Compound	Symmetry	System	Method	Mean transverse strain ε$_{trans}$ [%]
SnGe3	R3m	-0.5% uniaxial strain along [11-20]	r²SCAN	0.108
trigonal PtS$_2$	P$\bar{3}$m1, #164	uniaxially strained by -1% along [11$\bar{2}$0]	PBE+D3(BJ)	0.510
rhombohedral ScKSTe	R3m, #160	uniaxially strained by -1.5% along [11$\bar{2}$0]	PBE	0.367
tetragonal AlLaGe	I4$_1$md, #109	uniaxially strained by +1.5% along [110]	PBE	-0.214
tetragonal RuNb	-	uniaxially strained by +1% along [110]	PBEsol	-0.385
rhombohedral Al$_2$CS	R$\bar{3}$m, #166	uniaxially strained by -1% along [1$\bar{1}$00]	PBE	0.146
trigonal MoTiC	P3m1, #156	uniaxially strained by +0.5% along [0001]	PBEsol	-0.103
tetragonal SnSb$_2$Te$_4$	I$\bar{4}$m2, #119	uniaxially strained by -1% along [001]	PBEsol	0.045
hexagonal ZrN	P6$_3$/mmc, #194	uniaxially strained by +1.5% along [11$\bar{2}$0]	LDA	-0.328
layered hexagonal AlN	P6$_3$/mmc, #194	uniaxially strained by +1.2% along [0001]	PBE	-0.292
trigonal ordered Sn$_{0.25}$Si$_{0.25}$Ge$_{0.5}$	P3m1, #156	uniaxially strained by -1.5% along [11$\bar{2}$0]	LDA	0.336
hexagonal FeLuO$_3$	P6$_3$cm, #185	uniaxially strained by -0.8% along [0001]	PBE	0.278
tetragonal TaTiBa$_2$O$_6$	P4/mmm, #123	uniaxially strained by +1.6% along [001]	r²SCAN	-0.348
trigonal Al$_{10}$NbW	P312, #149	uniaxially strained by -2% along [0001]	PBEsol	0.498
rhombohedral BaCs$_4$Br$_6$	R$\bar{3}$c, #167	uniaxially strained by +1.2% along [11$\bar{2}$0]	PBE	-0.349
Ni2Cu3	R-3m	+3% uniaxial strain along [0001]	PBEsol	-0.692
Na2Zn2CSe	P4mm	+3% uniaxial strain along [110]	PBEsol	-0.658
β-Si$_3$N$_4$	P6$_3$/m, #176	uniaxially strained by -0.5% along [0001]	PBE	0.090
hexagonal Al$_5$Mo	P6$_3$22, #182	uniaxially strained by -2% along [0001]	r²SCAN	0.402
Ti5C2N3	I4/mmm	-3% uniaxial strain along [001]	PBE	0.579
trigonal Pr$_2$O$_3$	P$\bar{3}$m1, #164	uniaxially strained by +3% along [1$\bar{1}$00]	PBEsol	-1.111
hexagonal TiSiO$_4$	P$\bar{6}$m2, #187	uniaxially strained by +3% along [1$\bar{1}$00]	LDA	-1.207
Al5N2PAs2	R3m	-2.4% uniaxial strain along [0001]	PBE	0.700
ordered chalcopyrite SnZnP$_2$	-	uniaxially strained by +3% along [001]	PBEsol	-0.961